Computed values

[r2SCAN meta-GGA] NaSr5Mn6O18 in P63: enthalpy of formation = -2.5 eV per atom